{"compound": "Ca4Bi2O", "space_group": "I4/mmm", "system": "neutral Vac_Ca center (14-fold site), 35-atom supercell, referenced to the pure elements", "method": "r2SCAN+D3(BJ)-ATM", "defect formation energy [eV]": 3.69}
{"compound": "Ru3Pt4NiAl4", "space_group": "Cm", "system": "neutral Vac_Al center (next to 4 Pt and 3 Ru), 36-atom supercell, referenced to the pure elements", "method": "r2SCAN+SOC", "remark": "doubtful: it includes the strain energy of another functional's geometry", "defect formation energy [eV]": 3.25}